First-principles data

ScMo$_{2}$AlIn$_{3}$ (Fmm2); r²SCAN; average distance from In to its 9 nearest neighbors: 2.895 angstrom